DFT results

formula; case; functional; mean in-plane Young's modulus of the sheet [N/m]
TiS2; sheet; PBEsol; 81.07
SSeSn; sheet; PBE; 60.40